DFT results

Calculations on the reaction SiMe2(C2H4CF3)(NMe2) → SiMe2(C2H4CF3)* + NMe2* (SiMe2(C2H4CF3)(NMe2) = (dimethylamino)dimethyl(3,3,3-trifluoropropyl)silane) on bare Cu(111) (0.88 nm² cell) with r2SCAN+rVV10 (remark: crowded by its periodic images) yield a Bader charge of the reacting Cu atom at the transition state of 0.21 e, a Bader charge of the reacting Si atom at the transition state of 2.32 e and a Bader charge of the reacting N atom at the transition state of -1.10 e.